compound	symmetry	case	theory	elastic Debye temperature [K]
trigonal TiMoSiGe	#156	periodic 1/1 multilayer	PET-OMAD-S (machine-learned potential)	425.1
orthorhombic MoWGe₂Si₂	#38	periodic 1/1 multilayer	PET-OMat-S (machine-learned potential)	520.7